DFT results

When the recoil ejection of HfF from the surface of amorphous HfO$_2$ with 6.7 OH per nm², then with OH replaced by F at 5.0 per nm² (whole HfF group kicked away from the surface along its normal, ligands shared with neighbours included, 5 Hf-O and 1 F-Hf surface bonds, Hf 4.36 Å below the topmost atom, 1.19 nm² slab cell at 0 K) is calculated with DFT-r2SCAN (remark: a learned potential made the glass), the avg. Bader charge (bonded O neighbors, pre-kick) is -1.32 e.

When interstitial Co in B-Nb2O5 in C2/c is calculated with DFT-r2SCAN, the Bader charge on Co for defect charge state q = +7 is 1.79 e, the Bader charge on Co for defect charge state q = +5 is 1.76 e, the Bader charge on Co for defect charge state q = +4 is 1.68 e, the Bader charge on Co for defect charge state q = +3 is 1.50 e, the Bader charge on Co for defect charge state q = +2 is 1.40 e and the Bader charge on Co for defect charge state q = +1 is 1.11 e.